Computed values

| Compound | Space group | System | Theory | Remark | γ_surf [J/m²] |
|---|---|---|---|---|---|
| monoclinic CdPb5S6 | C2/m | (010) surface, 18.5 Å thick | PBEsol | - | 0.45 |
| CaBiS2Br | C2/m | (010) surface, 6.0 Å film | r2SCAN+D3(BJ)+SOC | doubtful: it includes the strain energy of another functional's geometry | 0.75 |